Simulation summary

crystal; symmetry; system; theory; remark; result; experiment
Co21Ni2Pt; Immm; -; r²SCAN; -; mean interatomic distance between nickel and its 12 nearest neighbouring atoms 2.476 angstrom; -
Ti2MnSe6; C2/m; indium dopant on a titanium site (In_Ti), 1 in 6; PET-OMat-S (machine-learned potential); doubtful: it includes the strain energy of another functional's geometry; substitution energy E_sub 2.9 eV; -
In2AlN3; P-3m1; (10-10) facet, 5.4 Å film; HSE; -; work function Φ 5.3 eV; -
HgSb2; I41/amd; -; GGA-PBEsol; -; ΔEf 0.1 eV atom⁻¹; -
Zr2TiIr2In3; Amm2; -; vdW-DF3-opt2; -; electronic density of states near the Fermi level (within about 0.4 eV) 0.493 states/eV per atom; -
Fe3Sn; -; slab model of the (10-10) surface, about 9 Å thick, with Ga for the outermost Sn; GGA-PBEsol; -; "electronic density of states near the Fermi level (within about 0.2 eV) 0.875 states/eV per atom; spin polarisation of the electronic states near the Fermi level -32.69 %; largest local magnetic moment (spin contribution) 2.542 μ_B"; -
YPt3Ni2; P6/mmm; neutral nickel vacancy (V_Ni), 36-atom cell; HSE; -; electronic density of states near the Fermi level (within about 0.4 eV) 0.608 states/eV per atom; -
Rb4GaI5; I4; (110) facet, 15.9 Å film; MS-PBEl; -; VBM depth below vacuum 4.6 eV; -
Ti2W; I4/mmm; -; r2SCAN+rVV10+SOC; -; electronic density of states near the Fermi level (within about 0.4 eV) 1.454 states/eV per atom; -
BiTeO3I; P21/c; -; SCAN+rVV10; doubtful: it includes the strain energy of another functional's geometry; ΔEf -1.1 eV atom⁻¹; -
La3PdCu3; Imm2; -; r2SCAN+D3(BJ)-ATM; -; electronic density of states near the Fermi level (within about 0.4 eV) 0.790 states/eV per atom; -
LiCu2TaSe4; P-42m; -; sX-LDA; -; "calculated widest DOS gap near the Fermi level EF 2.130 eV; calculated E_LUMO − E_HOMO 2.130 eV"; -
TaNb7P8; Amm2; -; r²SCAN; -; "a-axis length 3.335 angstrom; cell length b 6.667 angstrom; cell parameter along the c axis 22.89 angstrom"; -
Zr2PtGa3; P63/mmc; neutral zirconium antisite on the platinum site (Zr_Pt), 36-atom cell; mBEEF; -; electronic density of states near the Fermi level (within about 0.4 eV) 0.750 states/eV per atom; -
ZrRuIrAl; F-43m; (110) facet, 4.4 Å film; HSEsol; -; calculated band-gap energy 0.0 eV; -
In6N4PAs; P3m1; oxygen dopant on a nitrogen site (O_N) (site 3 of 4), 1 in 12; r²SCAN; doubtful; "M_tot per cell 0.000 μ_B; largest local magnetic moment (spin contribution) 0.000 μ_B"; -
Ca2LaGa6; P6/mmm; (10-10) surface, 19.1 Å film; HSEsol; -; calculated band-gap energy 0.0 eV; -
CuGePS; R3m; -; GGA-PBEsol; -; "elastic stiffness c33 178.1 GPa; elastic stiffness c44 39.90 GPa; polycrystalline Poisson's ratio ν (Hill average) 0.299; polycrystalline longitudinal elastic wave velocity vl 5.647 km s⁻¹; aggregate shear-wave velocity VS 3.022 km s⁻¹; θD from elastic constants 380.4 K"; -
YAuSi; P63mc; (11-20) surface, 6.4 Å film; HSE; doubtful: it includes the strain energy of another functional's geometry; E_surf 1.5 J/m²; -
BaSr3Se3Te; Immm; -; HSE; -; "G_VRH 24.85 GPa; modulus of elasticity (Hill average) 61.57 GPa; mixing enthalpy with respect to I4/mmm Ba4Se3Te and I4/mmm Sr4Se3Te 21.05 meV/atom; polycrystalline Poisson's ratio ν (Hill average) 0.239; polycrystalline longitudinal elastic wave velocity vl 3.949 km s⁻¹; aggregate shear-wave velocity VS 2.313 km s⁻¹"; -
ZrPt4Pd; Cmcm; (010) facet, 17.8 Å film; r2SCAN+SOC; doubtful: it includes the strain energy of another functional's geometry; E_surf 2.3 J/m²; -
Ti4AuZn; P4/mmm; (110) facet, 8.5 Å film; HSE; doubtful: it includes the strain energy of another functional's geometry; E_surf 2.2 J/m²; -
La5Ru2Au; Fmmm; Ni substituting for Ru, 1 in 8; r2SCAN+rVV10; -; substitution energy E_sub 0.3 eV; -
Ni2Si; P-62m; (10-10) facet, 5.5 Å film; HSE; -; calculated band-gap energy 0.0 eV; bulk Ni2Si (Pnma): band gap 0 eV (metallic, no gap)
MoVS3Se; Pmm2; neutral selenium antisite on the sulfur site (Se_S) (site 3 of 3), 24-atom cell, from the pure elements; DFT-LDA; doubtful: it includes the strain energy of another functional's geometry; E_form 0.6 eV; -
AlPS4; C2/m; two-dimensional (2D) nanosheet, 3 layers; rVV10; -; EA 4.5 eV; -
Sr8Ag; I4/mmm; (001) facet, 8.8 Å film; HSE; doubtful; electronic density of states near the Fermi level (within about 0.2 eV) 0.860 states/eV per atom; -
RbLiSnF6; P312; neutral hydrogen at an interstitial site (H_i), 27-atom cell; HSE; -; greatest distance moved by any host atom 1.657 angstrom; -
NiTa2O6; P42/mnm; -; r²SCAN; -; "a-axis length 4.728 angstrom; cell parameter along the c axis 9.084 angstrom"; a = 4.722, c = 9.15 Å (trirutile)
L12 TaCo3; Pm-3m; -; HSE; -; electronic density of states near the Fermi level (within about 0.4 eV) 0.385 states/eV per atom; -
AsSeCl; C2/m; sheet, 1 layer; EV93; -; electron band mass 0.57 m_0; -
Au8Sn; I4/mmm; -; HSE; -; ΔEf 0.0 eV atom⁻¹; -